DFT results

When ordered Zn₀.₇₅Hg₀.₂₅Se in P-43m is calculated with PET-MAD-S 1.6+D3(BJ) (machine-learned potential), the formation energy referenced to the F-43m phases of ZnSe and HgSe is 16.07 meV atom⁻¹.